Calculated properties

Q: What does GGA-PBEsol give for MnFe3C4 (space group #25)?
A: The density is 7.471 g/cm³, the average nearest-neighbour interatomic distance is 1.899 Å, the lattice parameter a is 2.693 Å, the b is 3.375 Å, the unit-cell edge length c is 6.615 Å and the average C-site bond length (2 nearest neighbors) is 1.924 Å.

In the lab, unstrained YN (cubic, Fm-3m) shows a density of 5.9 g/cm³ (theoretical density).
Q: What does HSE give for rock-salt YN (space group #225) (under uniaxial strain of +1% in the [001] direction)?
A: The density is 5.842 g/cm³, the average nearest-neighbour interatomic distance is 2.436 Å, the shortest center-to-vertex distance in the Y coordination polyhedron is 2.436 Å, the distance from Y to its farthest first-shell neighbor is 2.465 Å and the mean lateral strain ε_lat is -0.208 %.

Task: estimate the r²SCAN result for MgHgPt3Si (space group #160).
Answer: density 14.10 g/cm³, average nearest-neighbour interatomic distance 2.568 Å, lattice parameter a 5.501 Å, unit-cell edge length c 11.30 Å and average Hg-site bond length (16 nearest neighbors) 3.093 Å

Task: estimate the r²SCAN result for ordered Ca2PBr0.5Cl0.5 (space group #82).
Answer: density 2.046 g/cm³, average nearest-neighbour interatomic distance 2.766 Å, lattice parameter a 6.334 Å, unit-cell edge length c 13.66 Å and average Ca-site bond length (2 nearest neighbors) 2.714 Å

Task: estimate the r²SCAN result for Y2Ga2Si2N (space group I4/mmm).
Answer: density 5.012 g/cm³, average nearest-neighbour interatomic distance 2.355 Å, lattice parameter a 4.241 Å, unit-cell edge length c 14.27 Å and average Si-site bond length (9 nearest neighbors) 2.926 Å

Task: estimate the r²SCAN result for ZrCo3Ge2Si2 (space group #6).
Answer: density 7.133 g/cm³, average nearest-neighbour interatomic distance 2.362 Å, lattice parameter a 4.932 Å, b 3.726 Å, unit-cell edge length c 6.015 Å and cell angle beta (conventional cell) 98.61 degrees

Q: What does GGA-PBEsol give for V6NiSn (space group #200)?
A: The density is 7.421 g/cm³, the average nearest-neighbour interatomic distance is 2.338 Å, the lattice parameter a is 4.763 Å and the average Sn-site bond length (12 nearest neighbors) is 2.698 Å.

Q: What does r²SCAN give for Ir8Li3MgGe4 (space group I4/mmm)?
A: The density is 14.61 g/cm³, the average nearest-neighbour interatomic distance is 2.572 Å, the lattice parameter a is 6.017 Å, the unit-cell edge length c is 11.76 Å and the average Mg-site bond length (8 nearest neighbors) is 2.632 Å.

Q: What does r²SCAN give for AuGa2 (space group Cmce)?
A: The density is 9.923 g/cm³, the average nearest-neighbour interatomic distance is 2.633 Å, the lattice parameter a is 4.553 Å, the b is 6.906 Å, the unit-cell edge length c is 14.32 Å and the average Ga-site bond length (4 nearest neighbors) is 2.672 Å.

Task: estimate the r²SCAN result for CaLiBi (space group #129).
Answer: density 5.346 g/cm³, average nearest-neighbour interatomic distance 3.023 Å, lattice parameter a 4.607 Å, unit-cell edge length c 7.494 Å and average Li-site bond length (12 nearest neighbors) 3.181 Å

Q: What does GGA-PBEsol give for Mn2Fe2Ge2N (space group #12)?
A: The density is 8.277 g/cm³, the average nearest-neighbour interatomic distance is 2.043 Å, the lattice parameter a is 11.44 Å, the b is 2.745 Å, the unit-cell edge length c is 5.102 Å and the cell angle beta (conventional cell) is 107.4 degrees.

Task: estimate the rev-vdW-DF2 result for WPt2S3Se3 (space group Cm).
Answer: density 8.506 g/cm³, average nearest-neighbour interatomic distance 2.433 Å, lattice parameter a 12.61 Å, b 3.499 Å, unit-cell edge length c 8.285 Å and cell angle beta (conventional cell) 104.3 degrees

Task: estimate the r²SCAN+D3(BJ) result for ScInSeTe2 (space group #160).
Answer: density 5.710 g/cm³ and average nearest-neighbour interatomic distance 2.837 Å

Q: What does GGA-PBEsol give for MnH2 (space group I4/mmm) (remark: not the ground state)?
A: The density is 5.572 g/cm³, the average nearest-neighbour interatomic distance is 1.767 Å, the lattice parameter a is 2.900 Å, the unit-cell edge length c is 4.038 Å and the average H-site bond length (3 nearest neighbors) is 1.767 Å.

Task: estimate the r²SCAN result for HfSb (space group #194).
Answer: density 10.30 g/cm³, average nearest-neighbour interatomic distance 2.870 Å, lattice parameter a 4.102 Å, unit-cell edge length c 13.28 Å and average Sb-site bond length (6 nearest neighbors) 2.893 Å

Task: estimate the r²SCAN result for LiIrF6 (space group #166).
Answer: density 5.103 g/cm³, average nearest-neighbour interatomic distance 1.983 Å, lattice parameter a 7.098 Å, unit-cell edge length c 7.006 Å and average Li-site bond length (12 nearest neighbors) 2.699 Å